When the potassium vanadium bromide K₃VBr₆ (space group R3̄c, No. 167) is calculated with r2SCAN+U+rVV10 shifted to the HSE06 gap, the direct-transition absorption onset at α = 1 × 10⁴ cm⁻¹ is 3.19 eV, the calculated E_onset − Eg is 0.29 eV, the direct-transition absorption onset at α = 10 × 10⁴ cm⁻¹ is 3.51 eV, the 589 nm absorption coefficient due to k-conserving transitions is 0.00 per μm and the maximum theoretical PV efficiency for a 0.5-micrometer-thick absorber (direct absorption only) is 2.9 %.
We ran r2SCAN shifted to the HSE06 gap on Li2AgP2O7 (space group C2/c) and found that its refractive index n along [010] at λ = 589 nm is 1.76, its refractive index n for 589 nm light polarised nearly normal to the b–c plane is 1.79 and its refractive index at 589 nm at 7° to the c axis is 1.89.
When NiCl2F2 (space group P4/mbm) is calculated with hybrid DFT (HSE06), the calculated direct band gap is 3.66 eV.
We ran DFT (r2SCAN) on MgRh4 (space group I4/m) and found that its hyperbolic window width is 0.00 eV and its ⟨ε2^inter⟩ (800–2500 nm) is 89.
When the neodymium platinum germanide NdPtGe₂ (space group Immm, No. 71) is calculated with DFT (r2SCAN), the occupation n_4p per Ge atom is 2.8 and the occupied Ge 4p band center relative to the Fermi level is -3.45 eV.
When the Y-Ni-Ir compound Y₄NiIr₃ (space group Pmmm, No. 47) is calculated with DFT (r2SCAN) (remark: metallic, and in good metals electrons carry most of the heat), the bulk/shear modulus ratio is 2.74, the longitudinal elastic wave velocity (vl) is 4.23 km/s, the vt is 2.09 km/s, the vm is 2.35 km/s, the Debye temperature (ΘD) is 259 K and the lower limit of lattice thermal conductivity is 0.64 W/m-K.
We ran DFT (r2SCAN) on Rb₃PO₃S (space group R3c, No. 161) and found that its rubidium electric field gradient (Vzz) is -5.50 ×10²¹ V/m², its rubidium electric field gradient (EFG) asymmetry parameter is 0.94, its absolute value of eQV_zz/h at the rubidium nucleus is 17.7 MHz, its highest zero-field quadrupole resonance frequency of the Rb nuclei is 10.1 MHz, its phosphorus electric field gradient (Vzz) is 3.79 ×10²¹ V/m² and its phosphorus electric field gradient (EFG) asymmetry parameter is 0.00.
We ran DFT (r2SCAN) on the In-Ga-Bi compound In₇Ga₂Bi₂ (space group C2/m, No. 12) and found that its In 5s PDOS at EF (states/eV/In atom) is 0.11, its In 5p PDOS at EF (states/eV/In atom) is 0.27, its Ga 4s PDOS at EF (states/eV/Ga atom) is 0.13, its Ga 4p PDOS at EF (states/eV/Ga atom) is 0.26, its Bi 6s PDOS at EF (states/eV/Bi atom) is 0.036 and its Bi 6p PDOS at EF (states/eV/Bi atom) is 0.48.